Computed values

| Compound | Case | Functional | Remark | Electronic reaction energy [eV] | Reaction free energy with each gas at 1 bar (200 °C) [eV] | Reaction free energy with each gas at 1 bar (300 °C) [eV] | Reaction free energy with each gas at 1 bar (400 °C) [eV] |
|---|---|---|---|---|---|---|---|
| the reaction Ni(iPr-dad)2(g) + 5 CH3OH(g) → Ni(s) + 4 HCN(g) + 5 CO(g) + 12 CH4(g) | iPr-dad: 1,4-diisopropyl-1,4-diazabutadiene | RPBE//rev-vdW-DF2 | this method missed its lab check, putting depositions too far uphill | 0.46 | -11.73 | -13.95 | -16.15 |
| the reaction TiCpCl3(g) + 7/2 SiH3CH3(g) → TiSi2(s) + 17/6 CH3CCH(g) + 3/2 SiCl2(g) + 22/3 H2(g) | - | rev-vdW-DF2 | this method missed its lab check, putting depositions too far uphill | 9.32 | 4.14 | 3.23 | 2.30 |
| the reaction Co(tmeda)Cl2(g) + 2 HCOOH(g) → Co(s) + CH3N(CH3)CHCHN(CH3)CH3(g) + 2 CO2(g) + 2 H2(g) + 2 HCl(g) | tmeda: tetramethylethylenediamine | rev-vdW-DF2 | this method missed its lab check, putting depositions too far uphill | 1.68 | -1.42 | -1.93 | -2.44 |
| reaction PtF6(g) + 6 CH3CH2I(g) + 3 H2(g) → Pt(s) + 6 C2H4(g) + 6 HF(g) + 6 HI(g) | - | optB88-vdW//rev-vdW-DF2 | this method missed its lab check, putting depositions too far uphill | -1.59 | -7.68 | -8.82 | -9.95 |
| Mo(C6H6)2(g) + Si2H6(g) → MoSi2(s) + 2 C6H6(g) + 3 H2(g) | - | RPBE//rev-vdW-DF2 | this method missed its lab check, putting depositions too far uphill | -3.35 | -5.06 | -5.40 | -5.73 |
| reaction Mo(CH2CHCH2)Cp(CO)2(g) + 7 O2(g) → Mo(s) + 6 CO2(g) + 4 CO(g) + 5 H2(g) | - | rev-vdW-DF2 | this method missed its lab check, putting depositions too far uphill | -23.54 | -28.75 | -29.65 | -30.56 |
| the reaction 8 Ti(CH3)Cl3(g) + SiCl4(g) + 4 H2(g) → TiSi(s) + 7 TiCl4(g) + 8 CH4(g) | - | RPBE//rev-vdW-DF2 | this method missed its lab check, putting depositions too far uphill | -8.84 | -8.36 | -8.41 | -8.44 |
| overall reaction 5 Ti(C6H6)2(g) + 2 Si2Cl6(g) + 6 H2(g) ⟶ Ti5Si4(s) + 10 C6H6(g) + 12 HCl(g) | - | optB88-vdW//rev-vdW-DF2 | this method missed its lab check, putting depositions too far uphill | 2.67 | -3.41 | -4.68 | -5.93 |